Compound & Case & Method & Remark & Result \\
\hline
gas-phase reaction Ga(iPr)3 → GaH(iPr)2 + propene & - & ωB97M-V//PBE0-D3(BJ) & not checked against measurements & ΔH(298 K) of reaction 93.3 kJ mol⁻¹; reaction free energy at 298 K and 1 bar 36 kJ mol⁻¹; reaction free energy at 500 K and 1 bar -5 kJ mol⁻¹; reaction free energy at 700 K and 1 bar -46 kJ mol⁻¹ \\
a-Al$_2$O$_3$ slab with 7.2 surface OH per nm² & Mo(CO)6 adsorbed on a full inhibitor layer of pivalic acid (bound by tBuCOOH + OH* → C5H9O2* + H2O; 3.6 per nm²), less one molecule per cell,, at a gas pressure of 10 Pa, in a 1.11 nm² simulation cell & transition-state theory on HSE06-D3(BJ)//r2SCAN+rVV10 & not checked against measurements; one patch of a glass that a learned potential made; the slab has a lower form; with estimated vibrations & log10 θ$_{mol}$,eq (fractional, non-reactive) at 250 °C -7.7 \\